Rh3AsP (I212121) / r2SCAN / average distance from As to its 7 nearest neighbors 2.483 angstrom
Li4Zn4As3P (Cm) / HSE06 / average distance from As to its 7 nearest neighbors 2.578 angstrom / average distance from P to its 7 nearest neighbors 2.524 angstrom